{"formula": "epitaxial Al₀.₂₅Ga₀.₇₅N constrained to the in-plane lattice of its GaN(0001) substrate", "case": "Ga atom (bonded to 3 N at 1.97 to 2.08 Å and 1 Ga at 2.67 Å; 1.8 Å from the defect's centre; 3.5 Å into the GaN from the interface at the Ga face (0001) of GaN) at an N vacancy (charge -1; 4.2 Å into the GaN from the interface at the Ga face (0001) of GaN) in a stack", "xc": "HSE06 ΔSCF", "remark": "atoms' shifts narrowly missed their lab check; one small model of the interface; the alloy is an ordered stand-in", "Ga 2p XPS chemical shift relative to the average binding energy inside defect-free GaN [eV]": -0.83}
{"formula": "amorphous multicomponent oxide with In, Ga and Zn cations in a mole ratio of 3:1:2", "case": "Ga atom (with a share of the trapped electrons; neighbours O at 1.87, 1.88 and 1.98 Å; nearest metal In at 2.64 Å; 1.83 Å from the defect) at an O vacancy (charge 0; the missing O was bonded to 2 In, 1 Ga and 1 Zn; nearest metals In at 1.7 Å, Ga at 1.8 Å, In at 2.7 Å, Zn at 2.7 Å and Ga at 3.6 Å)", "xc": "LAK ΔSCF on r2SCAN geometries", "remark": "not checked against measurements; a learned potential made the glass", "Ga 2p chemical shift in binding energy, referenced to the average of all Ga sites in the defect-free film [eV]": -0.52}
{"formula": "zinc-blende GaAs", "sg": "F-43m", "case": "Be on Ga's site next to a vacancy of As, charge 0, atom: Ga with 3 As at 2.50 to 2.62 Å and 1 Ga at 2.94 Å, 2.0 Å from the defect", "xc": "r2SCAN ΔSCF", "remark": "such values missed their lab check, which had only other elements; one k-point can split like atoms by about 0.3 eV", "Ga 2p binding energy shift with respect to the pristine bulk [eV]": -0.18, "initial-state component of the gallium 2p XPS chemical shift, referenced to the defect-free host [eV]": -0.06, "screening contribution to the Ga 2p binding-energy shift with respect to the pristine crystal [eV]": -0.12}
{"formula": "Al2O3 on GaN(0001)", "case": "Ga atom (bonded to 3 N at 1.88 to 1.89 Å; 2.4 Å from the defect's centre; 1.2 Å into the GaN from the interface at the Ga face (0001) of GaN) at an O vacancy (charge +2; 1.1 Å into the amorphous Al2O3 from the interface at the Ga face (0001) of GaN) in a stack", "xc": "HSE06 ΔSCF", "remark": "atoms' shifts narrowly missed their lab check; one small model of the interface; the glass has partly ordered; includes a wider rearrangement of the stack", "Ga 2p XPS chemical shift relative to the average binding energy inside defect-free GaN [eV]": 1.56}
{"formula": "a-Ga-Zn-O (cation ratio Ga:Zn = 2:1)", "case": "Ga atom (with a share of the trapped electrons; neighbours O at 1.87, 1.90 and 1.91 Å; nearest metal Ga at 2.41 Å; 2.29 Å from the defect) at interstitial H (charge -1; as a hydroxyl; nearest metals Ga at 2.3 Å, Zn at 2.5 Å, Ga at 2.7 Å, Zn at 2.8 Å and Ga at 2.9 Å)", "xc": "LAK ΔSCF on r2SCAN geometries", "remark": "not checked against measurements; a learned potential made the glass; metals trap two of the electrons; without the cell's charged background, about 0.2 eV higher per unit of positive charge", "Ga 2p chemical shift in binding energy, referenced to the average of all Ga sites in the defect-free film [eV]": -0.67}
{"formula": "amorphous multicomponent oxide with In, Ga and Zn cations in a mole ratio of 1:1:4", "case": "Ga atom (neighbours O at 1.89, 1.90, 1.94, 1.98 and 2.08 Å; nearest metal Zn at 3.20 Å; 2.57 Å from the defect) at interstitial H (charge +1; as a hydroxyl; nearest metals Zn at 2.3 Å, Ga at 2.4 Å, Zn at 2.5 Å, Ga at 2.6 Å and Zn at 3.1 Å)", "xc": "HSE06 ΔSCF on r2SCAN geometries", "remark": "not checked against measurements; a learned potential made the glass; includes a lasting rearrangement of the glass; without the cell's charged background, about 0.2 eV higher per unit of positive charge", "Ga 2p chemical shift in binding energy, referenced to the average of all Ga sites in the defect-free film [eV]": 0.53}
{"formula": "a-In-Ga-O (cation ratio In:Ga = 1:2)", "case": "Ga atom (neighbours O at 1.77, 1.86, 1.86 and 1.93 Å; nearest metal Ga at 3.15 Å), defect-free quenched configuration #7", "xc": "HSE06 ΔSCF on r2SCAN geometries", "remark": "not checked against measurements; a learned potential made the glass", "Ga 2p chemical shift in binding energy, referenced to the average of all Ga sites in the defect-free film [eV]": -0.17}
{"formula": "a-In-Ga-O (cation ratio In:Ga = 3:1)", "case": "Ga atom (neighbours O at 1.89, 1.91, 1.94 and 2.05 Å; H at 1.65 Å; nearest metal In at 3.15 Å; 1.65 Å from the defect) at an O vacancy holding two H (charge 0; as two H on metals; the missing O was bonded to 3 In and 1 Ga; nearest metals Ga at 2.1 Å, In at 2.2 Å, In at 2.2 Å, In at 2.3 Å and In at 3.6 Å)", "xc": "HSE06 ΔSCF on r2SCAN geometries", "remark": "not checked against measurements; a learned potential made the glass", "Ga 2p chemical shift in binding energy, referenced to the average of all Ga sites in the defect-free film [eV]": 0.05}
{"formula": "a-In-Ga-O (cation ratio In:Ga = 2:1)", "case": "Ga atom (neighbours O at 1.84, 1.87, 1.92 and 1.97 Å; H at 1.73 Å; nearest metal In at 3.11 Å; 1.73 Å from the defect) at an O vacancy with one H 4.3 Å away (charge -1; as H on metal; the missing O was bonded to 2 In and 1 Ga; the metals nearest to the vacant site are In at 1.8 Å, In at 2.0 Å, In at 2.2 Å, In at 2.3 Å and In at 3.8 Å)", "xc": "LAK ΔSCF on r2SCAN geometries", "remark": "not checked against measurements; a learned potential made the glass; it may ionize in a larger cell; metals trap two of the electrons, and in HSE06 such forms are almost never as stable as charge +1; without the cell's charged background, about 0.2 eV higher per unit of positive charge", "Ga 2p chemical shift in binding energy, referenced to the average of all Ga sites in the defect-free film [eV]": -0.45}
{"formula": "amorphous In-Ga-Zn oxide (In:Ga:Zn = 1:4:1)", "case": "Ga atom (neighbours O at 1.82, 1.85, 1.87 and 1.90 Å; nearest metal Zn at 2.98 Å), defect-free, quenched sample 5", "xc": "HSE06 ΔSCF on r2SCAN geometries", "remark": "not checked against measurements; a learned potential made the glass", "Ga 2p chemical shift in binding energy, referenced to the average of all Ga sites in the defect-free film [eV]": -0.05}
{"formula": "a-Ga-Zn-O (cation ratio Ga:Zn = 5:1)", "case": "Ga atom (with a share of the trapped electrons; neighbours O at 1.88, 1.89 and 1.90 Å; nearest metal Ga at 2.51 Å; 2.52 Å from the defect) at interstitial H (charge -1; as a hydroxyl; nearest metals Zn at 2.5 Å, Ga at 2.5 Å, Ga at 2.5 Å, Ga at 2.6 Å and Ga at 2.8 Å)", "xc": "HSE06 ΔSCF on r2SCAN geometries", "remark": "not checked against measurements; a learned potential made the glass; metals trap two of the electrons; includes a lasting rearrangement of the glass; without the cell's charged background, about 0.2 eV higher per unit of positive charge", "Ga 2p chemical shift in binding energy, referenced to the average of all Ga sites in the defect-free film [eV]": -0.57}
{"formula": "wurtzite GaN", "sg": "P63mc", "case": "Ag on Ga's site, charge -2, atom: Ga with 4 N at 1.86 to 1.97 Å, 3.2 Å from the defect", "xc": "HSE06 ΔSCF on r2SCAN geometries", "remark": "such values missed their lab check, which had only other elements", "Ga 2p binding energy shift with respect to the pristine bulk [eV]": -0.99}
{"formula": "ordered Hf₀.₅Zr₀.₅O₂", "sg": "Pc", "case": "Ga(Hf)-W(Hf) associate, polar orthorhombic phase, Hf and Zr in alternate (001) planes, charge +1, atom: Ga with 6 O at 1.94 to 2.26 Å, part of the defect", "xc": "r2SCAN ΔSCF", "remark": "such values missed their lab check, which had only other elements", "Ga 2p core-level binding energy shift relative to substitutional Ga on the Hf site in charge state -1 [eV]": 0.14, "initial-state contribution to the Ga 2p core-level shift relative to substitutional Ga on the Hf site in charge state -1 [eV]": 0.14, "Ga 2p XPS shift due to final-state effects (referenced to gallium substituting for hafnium in the -1 charge state) [eV]": 0.00}
{"formula": "non-crystalline Ga₂O₃", "case": "Ga atom (with a share of the trapped electrons; neighbours O at 1.87, 1.89 and 1.96 Å; nearest metal Ga at 2.49 Å; 1.41 Å from the defect) at an O vacancy (charge 0; the missing O was bonded to 2 Ga; nearest metals Ga at 1.4 Å, Ga at 1.6 Å, Ga at 2.7 Å, Ga at 3.6 Å and Ga at 3.6 Å)", "xc": "LAK ΔSCF on r2SCAN geometries", "remark": "not checked against measurements; a learned potential made the glass", "Ga 2p chemical shift in binding energy, referenced to the average of all Ga sites in the defect-free film [eV]": -0.10}
{"formula": "Al2O3 on Al0.25Ga0.75N(0001)", "case": "Ga atom (bonded to 1 O at 1.84 Å and 3 N at 1.94 Å; bonded to the added O; 1.1 Å into the Al0.25Ga0.75N from the interface at the Ga face (0001) of Al0.25Ga0.75N) at a Ga dangling bond (backed by three N) with added OH (charge 0; 0.3 Å into the amorphous Al2O3 from the interface at the Ga face (0001) of Al0.25Ga0.75N) in a stack", "xc": "HSE06 ΔSCF", "remark": "atoms' shifts narrowly missed their lab check; one small model of the interface; the glass has partly ordered", "Ga 2p XPS chemical shift relative to the average binding energy inside defect-free Al₀.₂₅Ga₀.₇₅N [eV]": 0.23}
{"formula": "non-crystalline InGaZnO₄", "case": "Ga atom (neighbours O at 1.88, 1.92, 1.97 and 2.05 Å; H at 1.63 Å; nearest metal Zn at 2.97 Å; 1.63 Å from the defect) at an O vacancy with one H 4.1 Å away (charge -1; as H on metal; the missing O was bonded to 2 Ga and 1 Zn; the metals nearest to the vacant site are In at 2.0 Å, In at 2.1 Å, In at 2.4 Å, Ga at 2.8 Å and Ga at 3.5 Å)", "xc": "HSE06 ΔSCF on r2SCAN geometries", "remark": "not checked against measurements; a learned potential made the glass; it may ionize in a larger cell; metals trap two of the electrons, and in HSE06 such forms are almost never as stable as charge +1; without the cell's charged background, about 0.2 eV higher per unit of positive charge", "Ga 2p chemical shift in binding energy, referenced to the average of all Ga sites in the defect-free film [eV]": -0.51}
{"formula": "amorphous SiO₂/amorphous InGaZnO₄ heterostructure", "case": "Ga atom (bonded to 4 O at 1.86 to 2.02 Å and 1 F at 1.97 Å; bonded to the added F; 2.4 Å into the amorphous InGaZnO4 from the interface) at an O vacancy with added H and F (charge +2; 2.9 Å into the amorphous InGaZnO4 from the interface) in a stack", "xc": "PBEsol ΔSCF on HSE06 geometries", "remark": "atoms' shifts narrowly missed their lab check; one small model of the interface; includes a wider rearrangement of the stack", "Ga 2p binding energy shift relative to the average inside the defect-free amorphous InGaZnO₄ [eV]": 0.93, "ΔE_init(Ga 2p) relative to the mean binding energy inside defect-free a-InGaZnO₄ [eV]": 0.80, "core-hole relaxation contribution to the Ga 2p chemical shift vs. the defect-free a-InGaZnO₄ interior average [eV]": 0.13}
{"formula": "a-Ga-Zn-O (cation ratio Ga:Zn = 1:1)", "case": "Ga atom (neighbours O at 1.86, 1.90 and 1.91 Å; H at 1.56 Å; nearest metal Ga at 2.93 Å; 1.56 Å from the defect) at an O vacancy holding one H (charge -1; as H on metal; the missing O was bonded to 1 Ga and 3 Zn; nearest metals Ga at 1.8 Å, Zn at 2.6 Å, Zn at 2.6 Å, Zn at 2.7 Å and Ga at 2.8 Å)", "xc": "HSE06 ΔSCF on r2SCAN geometries", "remark": "not checked against measurements; a learned potential made the glass; metals trap two of the electrons; includes a lasting rearrangement of the glass; without the cell's charged background, about 0.2 eV higher per unit of positive charge", "Ga 2p chemical shift in binding energy, referenced to the average of all Ga sites in the defect-free film [eV]": 0.56}
{"formula": "amorphous multicomponent oxide with In, Ga and Zn cations in a mole ratio of 3:2:1", "case": "Ga atom (neighbours O at 1.79, 1.83 and 1.90 Å; H at 1.68 Å; nearest metal Ga at 2.89 Å; 1.68 Å from the defect) at an O vacancy holding one H (charge +1; as H on metal; the missing O was bonded to 2 In and 2 Ga; nearest metals Ga at 1.8 Å, Ga at 2.1 Å, In at 2.5 Å, In at 2.6 Å and In at 3.6 Å)", "xc": "LAK ΔSCF on r2SCAN geometries", "remark": "not checked against measurements; a learned potential made the glass; without the cell's charged background, about 0.2 eV higher per unit of positive charge", "Ga 2p chemical shift in binding energy, referenced to the average of all Ga sites in the defect-free film [eV]": 0.44}
{"formula": "a-In-Ga-O (cation ratio In:Ga = 1:1)", "case": "Ga atom (with a share of the trapped electrons; neighbours O at 1.85, 1.89 and 1.96 Å; nearest metal In at 2.63 Å; 1.43 Å from the defect) at an O vacancy (charge 0; the missing O was bonded to 1 In and 2 Ga; nearest metals Ga at 1.4 Å, In at 1.9 Å, Ga at 2.2 Å, In at 3.6 Å and Ga at 3.7 Å)", "xc": "HSE06 ΔSCF on r2SCAN geometries", "remark": "not checked against measurements; a learned potential made the glass", "Ga 2p chemical shift in binding energy, referenced to the average of all Ga sites in the defect-free film [eV]": -0.35}
{"formula": "amorphous multicomponent oxide with In, Ga and Zn cations in a mole ratio of 1:3:2", "case": "Ga atom (with a share of the trapped electrons; neighbours O at 1.88, 1.91, 2.03 and 2.16 Å; nearest metal Ga at 2.44 Å; 1.58 Å from the defect) at an O vacancy (charge 0; the missing O was bonded to 1 In and 2 Ga; nearest metals Ga at 1.6 Å, Ga at 1.8 Å, In at 2.5 Å, Ga at 3.0 Å and Zn at 3.2 Å)", "xc": "LAK ΔSCF on r2SCAN geometries", "remark": "not checked against measurements; a learned potential made the glass", "Ga 2p chemical shift in binding energy, referenced to the average of all Ga sites in the defect-free film [eV]": -0.30}
{"formula": "a-In-Ga-O (cation ratio In:Ga = 1:5)", "case": "Ga atom (neighbours O at 1.80, 1.84, 1.84 and 1.85 Å; nearest metal Ga at 2.90 Å; 2.68 Å from the defect) at an O vacancy (charge +2; the missing O was bonded to 3 Ga; nearest metals Ga at 2.1 Å, Ga at 2.3 Å, Ga at 2.7 Å, Ga at 2.7 Å and Ga at 3.8 Å)", "xc": "LAK ΔSCF on r2SCAN geometries", "remark": "not checked against measurements; a learned potential made the glass; without the cell's charged background, about 0.2 eV higher per unit of positive charge", "Ga 2p chemical shift in binding energy, referenced to the average of all Ga sites in the defect-free film [eV]": 0.36}
{"formula": "a-Ga-Zn-O (cation ratio Ga:Zn = 1:2)", "case": "nearest metal to an H on metal at an O vacancy holding one H (charge +1)", "xc": "LAK ΔSCF on r2SCAN geometries", "remark": "not checked against measurements; a learned potential made the glass; without the cell's charged background, about 0.2 eV higher per unit of positive charge; some sites include a lasting rearrangement of the glass", "mean Ga 2p core-level binding-energy shift over 16 Ga sites (relative to the Ga mean in the defect-free film) [eV]": 0.26, "lowest Ga 2p binding energy shift among 16 Ga sites with respect to the Ga average in the defect-free film [eV]": -0.14, "Ga 2p core-level binding energy shift relative to the Ga average in the defect-free film (maximum over 16 sites where the atom is Ga) [eV]": 0.68, "Ga 2p core-level binding energy shift relative to the Ga average in the defect-free film, averaged over the 13 sites bonded to 3 O and 1 H [eV]": 0.26, "Ga 2p core-level binding energy shift relative to the Ga average in the defect-free film, averaged over the 3 sites bonded to 4 O and 1 H [eV]": 0.26, "mean Zn 2p core-level binding-energy shift over 5 Zn sites (relative to the Zn mean in the defect-free film) [eV]": 0.25}